LiF (space group Fm-3m), -0.8% biaxial strain in the (110) plane by DD-r2SCANH → calculated Eg (direct) 15.63 eV; vs observed: unstrained LiF (Fm-3m): band gap = 14.2 eV (single crystal, direct)
Mg4SeTe3 (space group I-42m), (001) plane strained biaxially by -1.6% by r2SCAN → calculated Eg (direct) 2.888 eV
B4P2AsSb (space group Pmm2), P = 10 GPa by LMBJ → calculated Eg (direct) 1.202 eV
InAl2NP2 (space group I-4m2), under uniaxial strain of -4.5% in the [001] direction by HSE06 → calculated Eg (direct) 1.470 eV
tetragonal zircon BiVO4 (space group I4_1/amd), (001) plane strained biaxially by +0.75% by TASK → calculated Eg (direct) 3.339 eV
CaSnO3 (space group C2/m) by r2SCAN+rVV10 → calculated Eg (direct) 2.943 eV
Na2MgH4 (space group I4/mmm) by PBEsol → calculated Eg (direct) 3.838 eV
SiGe (space group P3m1), at 6 GPa by GFN1-xTB (tight binding) → calculated Eg (direct) 1.063 eV